Computed values

crystal & system & theory & remark & result \\
\hline
monoclinic gallia & (Zr$_\text{Ga}$–Be$_\text{Ga}$) defect complex, in its lowest form at each charge & DD-r²SCAN & its two charges lie on unlike sites or axes; not checked against measurements & transition level ε(+/0) measured from the VBM 1.46 eV; pressure coefficient of the (+1/0) transition level relative to the valence band maximum -17 meV/GPa; pressure coefficient of E$_C$ − ε(+1/0) 62 meV/GPa \\
vacancy-compensated Al-doped Hf$_{0.75}$Zr$_{0.25}$O$_2$ (monoclinic, P21/c) with 6.25% Al on cation sites and 1.56% vacancies on O sites & stress-free, one quasi-random Hf23Zr7Al2O63 cell & DFT-PBEsol & not checked against measurements & energy difference from the polar Pca2_1 phase, E − E(Pca2_1) -54.7 meV per formula unit \\